First-principles data

Q: What does r2SCAN+rVV10 give for the ligand transfer F* + HCl → Cl* + HF, which hands Cl to a top Sc atom (originally bonded to 5 F) on ScF3(100) at its fivefold site (1.62 nm² cell)?
A: The zero-point correction to the reaction energy (from the separated reactants to the separated products) is 0.05 eV.

Q: What does r2SCAN+rVV10 give for a surface Si atom (bonded to 2 Si and Ge, and to O of the adsorbate; 2.5 Å below the adsorbate-free surface's top heavy atom) beside reacted O3 (split into 3 × O (on Si)) on OH/H-terminated Si$_{0.5}$Ge$_{0.5}$(100) (OH on Si and H on Ge of each dimer, alternating sides along the row) (coverage 0.82 per nm²) (remark: one random arrangement of the alloy; other products may be lower)?
A: The bond length Si-Si is 2.33 Å, the bond length Si-Ge is 2.36 Å and the bond length Si-O (to the adsorbate) is 1.63 Å.

Q: What does ωB97M-V/SMD//B3LYP-D4 with no outer waters give for the equilibrium in water between reactants [VO$_{2}$(OH)$_{2}$]⁻ + H$_{4}$SiO$_{4}$ and products [VO$_{2}$(H$_{3}$SiO$_{4}$)(OH)]⁻ + H$_{2}$O (ligand, in any protonation state: silicate) (remark: not checked against measurements, and ωB97M-V/SMD's mean absolute error on binding constants is 8.1 log units)?
A: The log10 of the equilibrium constant at 25 °C is 2.1 and the standard Gibbs energy of reaction at 25 °C is -11.8 kJ/mol.

Task: estimate the ωB97X-D3(BJ) result for the gas-phase TS for protolytic formation of Pt(HCOO)Cl(CO)2 from PtCl2(CO)2 and HCOOH with release of HCl (via the spin-singlet route).
Answer: magnitude of the imaginary frequency 62 cm-1 and total Hirshfeld charge on the first reactant's atoms -0.05 e

Q: What does r2SCAN ΔSCF on r2SCAN+rVV10 geometries give for a Ga atom (in C4H10Ga; bonded to 2 C, and to Si of the surface) of reacted GaEt3 (split into C4H10Ga (on Si) and C2H5 (on Si)) on bare Si(100), with buckled dimers (p(2×2)) (coverage 0.85 per nm²) (remark: its lab check passed, but had no case like this; its calibration, in a metal, may not carry over; other products may be lower)?
A: The core-level Ga 2p3/2 binding energy (from the vacuum level of the adsorbate-free surface, calibrated to one measured line) is 1121.85 eV.

Q: What does r2SCAN+rVV10 give for a B atom (in BH3; bonded to 3 H, and to 3 W of the surface) of reacted B2H6 (split into BH3 (on W), BH2 (on W) and H (on W)) on bare W(110) (coverage 0.88 per nm²) (remark: other products may be lower)?
A: The shortest bond length B-H is 1.20 Å, the longest bond length B-H is 1.43 Å, the shortest bond length B-W (to the surface) is 2.26 Å, the longest bond length B-W (to the surface) is 2.63 Å and the height above the adsorbate-free surface's top heavy atom is 1.7 Å.

Task: estimate the DLPNO-CCSD(T)/CBS//B3LYP-D4 plus ωB97M-V/SMD solvation result for OH⁻-mediated Si–N bond breaking in the Si(NH$_{2}$)$_{2}$F-NHSiH$_{3}$ cluster model of silicon nitride in water (1 further explicit water, etchant at 1 mol/L, associative path) (remark: this method missed its lab check; with so few waters the separated reactants lie too high, so the etchant seems too reactive; ωB97M-V's Si-N barriers are far below those from measured etch rates).
Answer: Gibbs energy barrier at 25 °C (largest rise from the reactants or any minimum reached first) 43.4 kJ/mol and log10 of the Eyring rate per bond in s⁻¹ (25 °C, 1 mol/L of etchant) 5.2

Q: What does HSE give for As-for-Se substitution in a freestanding 1T-phase PtSe$_{2}$ monolayer (remark: such sites, shapes and spins missed their lab check)?
A: The net spin moment (charge +1) is 0.0 μB, the distance from the As atom to its nearest neighbour, Pt (charge +1) is 2.38 Å, the Bader charge of the As atom (charge +1) is 0.55 e, the net spin moment (charge 0) is 1 μB, the distance from the As atom to its nearest neighbour, Pt (charge 0) is 2.43 Å and the Bader charge of the As atom (charge 0) is 0.43 e.

Q: What does transition-state theory with Eckart tunneling on r2SCAN-D4//ωB97X-D3(BJ) give for gas-phase ligand exchange between BBr$_{3}$ and Zn(C$_{2}$H$_{5}$)$_{2}$ to form BBr$_{2}$CH$_{2}$CH$_{3}$ and Zn(C$_{2}$H$_{5}$)Br (remark: not checked against measurements)?
A: The log10 of the rate constant in cm³ molecule⁻¹ s⁻¹ (100 °C, high-pressure limit) is -16.3, the log10 of the rate constant in cm³ molecule⁻¹ s⁻¹ (200 °C, high-pressure limit) is -16.2, the log10 of the rate constant in cm³ molecule⁻¹ s⁻¹ (300 °C, high-pressure limit) is -16.0 and the log10 of the rate constant in cm³ molecule⁻¹ s⁻¹ (400 °C, high-pressure limit) is -15.9.

Task: estimate the r2SCAN-D4//ωB97X-D3(BJ) result for the gas-phase ion-pair formation e⁻ + InMe(NEtMe) → InMe⁻ + NEtMe⁺ (rearranged) + e⁻ (remark: not checked against measurements).
Answer: thermochemical threshold energy at 0 K 6.13 eV

Task: estimate the LAK ΔSCF on r2SCAN geometries result for a Zn atom (neighbours O at 1.96, 1.97, 1.97 and 1.98 Å; nearest metal Zn at 2.72 Å) in amorphous multicomponent oxide with In, Ga and Zn cations in a mole ratio of 2:1:3 (defect-free, quenched sample 1) (remark: not checked against measurements; a learned potential made the glass).
Answer: core-level Zn 2p binding-energy shift (relative to its element's mean in the defect-free film) 0.12 eV

Task: estimate the PBEsol ΔSCF on r2SCAN+rVV10 geometries result for an N atom (bonded to 2 N, and to Hf of the surface) of intact adsorbed benzotriazole on OH-terminated amorphous HfO$_{2}$ (6.7 OH nm⁻²) (coverage 0.84 per nm²) (remark: not checked against measurements; one small patch, and a learned potential made the glass; less sure, as electrons probably drifted into a level that the hole pulls down).
Answer: core-level N 1s binding-energy shift (relative to N bonded to 2 N in gaseous benzotriazole) -0.65 eV

Task: estimate the optB88-vdW//rev-vdW-DF2 result for CoZn13 in C2/m (remark: not checked against measurements).
Answer: formation energy -0.05 eV/atom

Task: estimate the DFT-LDA result for polar orthorhombic (Pca21) HfO2 with Ca on 3.12% of the cation sites and compensating vacancies on 1.56% of the O sites ((111) film at +3% biaxial strain, one quasi-random Hf31CaO63 cell, uniform polarization reversal with the polar and spacer layers swapping roles) (remark: not checked against measurements; another path to the same state is lower).
Answer: switching barrier 84.9 meV per formula unit

Q: What does r2SCAN+rVV10 give for the reaction hexyne → C6H9* + H* (by C-H scission; hexyne = 3-hexyne) on bare (111) face of copper (0.88 nm² cell) (remark: this method missed its lab check on barriers)?
A: The activation barrier (from the adsorbed state) is 1.20 eV and the transition-state energy (relative to the separated reactants) is -0.71 eV.

Q: What does PBE0-D3(BJ) give for the gas-phase reaction SbH2(iPr) → SbH + C3H8?
A: The magnitude of the transition state's imaginary frequency is 1134 cm-1, the Sb-H distance in the transition state (breaking bond) is 1.745 Å, the Sb-C distance in the transition state (breaking bond) is 2.511 Å and the C-H distance in the transition state (forming bond) is 1.484 Å.

Task: estimate the ωB97M-V//ωB97X-D3(BJ) result for the gas-phase dissociative ionization e⁻ + AlMe(Me-amd) → AlMe⁺ + Me-amd + 2 e⁻ (Me-amd: N,N'-dimethylacetamidinato) (remark: not checked against measurements).
Answer: thermochemical threshold energy at 0 K 10.93 eV

Task: estimate the transition-state theory on optB88-vdW//r2SCAN+rVV10 result for the reaction O-H* + Mo(cht)(CO)3 → O-Mo(CO)3(cht·H)* (Mo(cht)(CO)3 = tricarbonyl(cycloheptatriene)molybdenum) on amorphous TiO$_{2}$ surface with an OH density of 4.1 nm⁻² (1.46 nm² cell, gas at 10 Pa) (remark: r2SCAN+rVV10 missed its lab check on sticking probabilities; one patch of a glass that a learned potential made; the product can fall back, so it assumes a further step that takes 1 s).
Answer: log10 of the net rate per site in s⁻¹, ignoring competing reactions (150 °C) -3.6, log10 of the net rate per site in s⁻¹, ignoring competing reactions (250 °C) -5.8, log10 of the net rate per site in s⁻¹, ignoring competing reactions (350 °C) -7.4 and log10 of the net rate per site in s⁻¹, ignoring competing reactions (450 °C) -8.4

Task: estimate the HSE result for the Li$_\text{Zn}$-Zn$_\text{Ga}$ complex in InGaZnO$_{4}$ in P2/m, No. 10 (with its cations ordered, in its lowest form at each charge) (remark: the supercell may bias an open shell's anisotropy; not checked against measurements).
Answer: slope of the formation energy with tensile biaxial strain in the (001) plane (charge +1, Fermi level at the valence band top) 21 meV/% and slope of the formation energy with tensile strain under uniaxial stress along [100] (charge +1, Fermi level at the valence band top) 5 meV/%

Task: estimate the HISS + transition-state theory with a kT/h prefactor result for a Si dangling bond (backed by three Si, a centre of the Pb family) near the interface of SiO$_{2}$ on a Si(001) substrate (0.9 Å into the Si from interface 1, total charge +1, reaction: Si-H + H in a bond of the channel → bare Si + H2) (remark: one path at one site in one model; the H2 is bound to the site; may include a change elsewhere in the stack; the same calculation in HSE06 missed its lab check).
Answer: log10 of the zero-point-corrected forward rate per second (at 125 °C) -5.1, log10 of the zero-point-corrected forward rate per second (at 400 °C) 2.5, log10 of the zero-point-corrected reverse rate per second (at 125 °C) 6.8 and log10 of the zero-point-corrected reverse rate per second (at 400 °C) 9.5

Task: estimate the detailed balance with unit sticking on r2SCAN+rVV10//rev-vdW-DF2 result for Al(CH$_{2}$CHCH$_{2}$)(CH$_{3}$)$_{2}$ adsorbed on the Al/Ni termination of NiAl(110) (remark: the same calculation in rev-vdW-DF2 missed its lab check on binding energies).
Answer: log10 of the desorption rate constant in s⁻¹ (200 °C) 1.8, log10 of the desorption rate constant in s⁻¹ (300 °C) 4.7 and log10 of the desorption rate constant in s⁻¹ (400 °C) 6.7

Task: estimate the ωB97X-D3(BJ) result for gaseous SOF⁻ (singlet, anion of: fluorooxosulfur).
Answer: S-O distance 1.520 Å, S-F distance 1.736 Å and F-S-O angle 106 degrees

Q: What does r2SCAN+rVV10//PBE0-D3(BJ) give for the gas-phase reaction Al(Me-amd)Cl2 → Al(Me-amd)Cl + Cl (Me-amd: N,N'-dimethylacetamidinate) (remark: not checked against measurements)?
A: The reaction enthalpy at 298 K is 510.2 kJ/mol.

Task: estimate the RPBE//rev-vdW-DF2 result for CH$_{3}$CC* dissociation to CH$_{2}$CC* + H* on Si-terminated RhSi(011), a MnP-type structure indexed with b < a < c.
Answer: activation barrier from the adsorbed reactant 1.93 eV